At the GGA-PBEsol level, a phosphorus-for-nitrogen substitution in LaRh2Si2N [I4/mmm] (1 of 5 replaced) shows an energy of substitution of 2.15 eV.

According to HSE12, the (010) surface of HfPd6Zn5 [Cmmm] (12.0 Å thick film) (remark: doubtful: it includes the strain energy of another functional's geometry) has a surface energy per unit area of 1.42 J m-2.

At the PBEsol+DMFT level, V2W5C2N5 [P3m1] shows a largest local d moment surviving at long times in the paramagnet of 0.111 Bohr magnetons and a largest instantaneous d-shell moment m_inst of 1.715 Bohr magnetons.

According to N12-SX, a (010) film of HCdOF (ca. 11 Å thick, in the ordered crystal's own setting, outermost F sites occupied by Cl) has a computed min. direct gap of 3.592 eV.

At the N12 level, the (110) surface of MnNi2Ga3 [P4/mmm] (7.7 Å thick film) shows a computed band gap of 0.00 eV.

According to r²SCAN+SOC, the (110) surface of La2O [P4/mmm] (7.7 Å thick film) (remark: doubtful) has an electronic density of states near the Fermi level (within about 0.2 eV) of 0.828 states/eV per atom.

According to MS0, a neutral cobalt-on-aluminum antisite (next to 6 Al, 3 Co and 3 Cu) in IrCoCu2Al6 [P3m1] (40-atom supercell, referenced to the pure elements) (remark: doubtful: it includes the strain energy of another functional's geometry) has an energy of formation of 1.00 eV.

According to r²SCAN, a neutral palladium-on-strontium antisite in SrPd3P [C2/m] (30-atom supercell, referenced to the pure elements) has an energy of formation of 3.64 eV.

According to WC, the (10-10) surface of kotulskite (PdTe) [P63/mmc] (10.8 Å film) (remark: doubtful: it includes the strain energy of another functional's geometry) has a surface energy per unit area of 0.57 J m-2.

According to HSE, a neutral aluminum vacancy in ScAuAl [P-62c] (36-site supercell) has an electronic density of states near the Fermi level (within about 0.4 eV) of 0.335 states/eV per atom.

At the HISS level, a neutral strontium vacancy in SrPtAl2 [R-3m] (32-site supercell) shows an electronic density of states near the Fermi level (within about 0.4 eV) of 0.353 states/eV per atom.

At the GGA-PBEsol level, WTiC2 [P31m] shows a formation enthalpy of -0.01 eV per atom.

According to r²SCAN, a neutral silver vacancy (site 2 of 3) in Ag6TaNbS8 [P-4m2] (32-site supercell) has an avg. 1NN radial relaxation around the defect (+ outward, − inward) of -0.090 Å and a largest atomic shift in the host crystal of 0.090 Å.

According to HSE, a neutral selenium vacancy (3-fold site) in a sheet of Mg2Al2S2Se3 (36-site supercell) has an ionization energy of 5.32 eV.

At the TM level, the (110) surface of Hf2RhAu3 [P4mm] (7.4 Å thick film) (remark: doubtful: it includes the strain energy of another functional's geometry) shows a surface energy per unit area of 1.78 J m-2.

At the PET-OMAD-S (machine-learned potential) level, a neutral palladium vacancy (site 1 of 4) in BaCa3Pd8 [P3m1] (36-atom supercell, referenced to the pure elements) shows an energy of formation of 1.46 eV.

According to HSE12s, the (001) surface of BaCuSe2 [P4/nmm] (9.4 Å thick film) has an electronic density of states near the Fermi level (within about 0.2 eV) of 0.296 states/eV per atom.

At the mTASK level, the (010) surface of KGa [Pnma] (8.9 Å thick film) shows an ionization energy of 1.50 eV.

According to r²SCAN, Ba5CaAs6 [Amm2] has a mean bond length at the Ba site for 6-fold coordination of 3.356 Å.

According to r²SCAN, Sr2CoNbO6 [Fm-3m] has a unit-cell edge length a of 7.762 Å.

At the PET-OMat-S (machine-learned potential) level, the (100) surface of La2NBi [P4/nmm] (4.8 Å thick film) shows a surface energy per unit area of 0.58 J m-2.

According to EAM (force field), FePt3Ni4 [Immm] has a lowest q = 0 optical phonon frequency ν_opt (minus sign if imaginary) of 87.66 cm^-1.

According to r²SCAN, the (010) surface of IrCoNiAl3 [Amm2] (4.1 Å thick film) has a magnetization M of 0.25 μB per atom.

According to TM, a neutral Zn vacancy in CrCo2Zn2 [I4/mmm] (25-atom cell) has an electronic density of states near the Fermi level (within about 0.4 eV) of 0.825 states/eV per atom.